Computed values

Task: estimate the r2SCAN result for Sc1 Se2 in C2/m.
Answer: bulk modulus B 44 GPa

Q: What does r2SCAN give for Co1 Y1 Zn4 in R3m?
A: The V/N is 15 A^3/atom.

Q: What does r2SCAN give for Al1 B1 Hf1 O5 in C2/c?
A: The mass density is 6.42 g cm⁻³, the energy relative to competing phases is 60 meV/atom and the cohesive energy (E_coh) is 7.01 eV/atom.

Task: estimate the HSE06 result for Ac2Ni3O9 in I23.
Answer: computed lowest direct bandgap 2.39 eV, mass density 7.42 g cm⁻³ and energy relative to competing phases 150 meV/atom

Q: What does r2SCAN+rVV10 give for Au1 Ga1 Hg2 Te4 in I-42m?
A: The bulk modulus B is 49 GPa.

Q: What does r2SCAN+U give for CuCl2 (copper dichloride) in I4_1/a?
A: The energy of the lowest non-altermagnetic order relative to the lowest altermagnetic order is -8.2 meV per magnetic atom.

Task: estimate the r2SCAN+U result for W2O5 in P-3m1.
Answer: mass density 5.14 g cm⁻³

Task: estimate the r2SCAN+rVV10 result for Ag5S3 in Cmcm.
Answer: mass density 6.68 g cm⁻³, energy relative to competing phases 22 meV/atom, cohesive energy (E_coh) 3.22 eV/atom and density of states at the Fermi energy 0.12 per eV per atom

Q: What does r2SCAN give for Hf1 Sc2 Si1 in I4_1?
A: The V/N is 21 A^3/atom.

Task: estimate the r2SCAN+rVV10 result for Mn5AgAs2 in P2/c.
Answer: maximum magnetic moment on an individual atom 4.08 Bohr magnetons, saturation magnetization 0.00 T, magnitude of the spin polarisation of the Fermi-level density of states 0.00 % and min(E_non-FM) − EFM -135 meV per magnetic atom

Task: estimate the r2SCAN result for the (010) surface of C2 Mn4 Mo1 in Cmcm.
Answer: surface energy per unit area 1.7 J/m²

Q: What does r2SCAN give for C1 N4 Si4 in Pna2_1 (no spin)?
A: The computed lowest direct bandgap is 5.07 eV.

Task: estimate the r2SCAN+U result for CrTaO4 (chromium(III) tantalate) in I4_1md.
Answer: ΔEf -2.9 eV/atom

Task: estimate the r2SCAN+U+rVV10 result for MnCrF7 in C2221 (remark: the magnetic order is undecided).
Answer: maximum magnetic moment on an individual atom 2.39 Bohr magnetons, saturation magnetization 0.00 T and min(E_non-FM) − EFM -2 meV per magnetic atom

Task: estimate the r2SCAN result for Al1 As1 Te1 Zn1 in R3m.
Answer: mass density 4.80 g cm⁻³, energy relative to competing phases 51 meV/atom and cohesive energy (E_coh) 3.10 eV/atom

Q: What does r2SCAN give for the (130) surface of B3 Co1 Sc1 W2 in Cmcm?
A: The surface energy per unit area is 2.8 J/m².

Q: What does r2SCAN+rVV10 give for the (11-20) surface of Sc(H2PO4)3 (scandium dihydrogen phosphate) in R3c?
A: The surface energy per unit area is 0.3 J/m².

Q: What does r2SCAN give for O6 Ru1 Si2 in P-31m?
A: The mass density is 5.37 g cm⁻³, the energy relative to competing phases is 175 meV/atom and the cohesive energy (E_coh) is 5.87 eV/atom.

Task: estimate the r2SCAN+U+rVV10 result for B4 Fe4 O16 Pb3 Sr1 in Pm.
Answer: maximum magnetic moment on an individual atom 3.91 Bohr magnetons, saturation magnetization 0.00 T and min(E_non-FM) − EFM -47 meV per magnetic atom

Task: estimate the r2SCAN result for MgAl3GeN5 in P21.
Answer: energy relative to competing phases 12 meV/atom and cohesive energy (E_coh) 5.29 eV/atom

Q: What does HSE06 give for F6 Ni2 Pd1 in P4_2/mnm?
A: The average altermagnetic spin splitting (HSE06) is 0.031 eV.

Task: estimate the PBEsol+DMFT at 600 K with a fixed double counting result for C3 Ga1 Nb4 in P6_3/mmc.
Answer: magnetic-ion PDOS normalized to the total DOS at the poorer DMFT gap edge (0 when the gap is absent or determined by a wide band) 0.00 %

Task: estimate the PBE0 result for O5 P1 V2 in C2/c.
Answer: V/N 11 A^3/atom

Task: estimate the r2SCAN result for B1 N1 Ta3 in Cmcm.
Answer: modulus of elasticity in shear 169 GPa and Young's modulus (Y) 427 GPa

Q: What does r2SCAN+rVV10 give for Bi2 Fe1 Te5 in P1?
A: The maximum magnetic moment on an individual atom is 3.11 Bohr magnetons, the saturation magnetization is 0.00 T and the min(E_non-FM) − EFM is -240 meV per magnetic atom.

Task: estimate the r2SCAN+rVV10 result for Mo6 Se6 Sr1 in P-1.
Answer: bulk modulus B 50 GPa

Task: estimate the r2SCAN+rVV10 result for Cd1 Se2 Te1 Zn2 in Cmc2_1.
Answer: mass density 5.62 g cm⁻³, energy relative to competing phases 31 meV/atom and cohesive energy (E_coh) 2.79 eV/atom

Q: What does r2SCAN+rVV10 give for CaAlC2 in P21/m?
A: The V/N is 13 A^3/atom.

Task: estimate the r2SCAN result for AlIBr2 in P3112.
Answer: mass density 4.48 g cm⁻³, energy relative to competing phases 170 meV/atom and cohesive energy (E_coh) 2.80 eV/atom

Task: estimate the r2SCAN+rVV10 result for Fe3 Ni3 Sb4 in Cm.
Answer: ΔEf -0.1 eV/atom

Task: estimate the r2SCAN+U result for Cr1 Mo1 O3 in R3c.
Answer: bulk modulus B 212 GPa

Q: What does r2SCAN+U give for K1 Mn1 O7 Rb1 V2 in P4_2/mnm?
A: The mass density is 3.10 g cm⁻³ and the energy relative to competing phases is 1 meV/atom.